DFT results

r2SCAN meta-GGA run on (0 0 1) Ti₂TaW₂Mo₄ surface (C2/m), 13.4 Å slab finished: surface energy = 2.69 J/m^2